{"compound": "TiZrHf₂Se₈", "space_group": "C2/m", "system": "free-standing 2D crystal, 2 ML", "method": "HSE06+D3", "mean nearest-neighbour (NN) spacing [Å]": 2.608, "height difference Δz between the highest and lowest atoms [Å]": 9.495, "average spacing between adjacent layers [Å]": 6.332}